Simulation summary

| formula | system | functional | remark | relative change in interlayer spacing from the bulk value for cation layers 1 and 2 (layer 1 at the surface, mean of the two faces) [%] | relative change in interlayer spacing from the bulk value for cation layers 2 and 3 (layer 1 at the surface, mean of the two faces) [%] | relative change in interlayer spacing from the bulk value for cation layers 3 and 4 (layer 1 at the surface, mean of the two faces) [%] |
|---|---|---|---|---|---|---|
| freestanding HfO2 membrane with (001) faces and 6 cation layers, derived from the antipolar orthorhombic Pbca polymorph | orientation referred to a 10.0 Å × 5.2 Å × 5.0 Å cell, in-plane strain ε_xx = ε_yy = +3%, uncovered faces | r2SCAN+rVV10 | this method missed its lab check; it may have no barrier to the lower form; only metastable | 1.4 | 2.4 | 2.6 |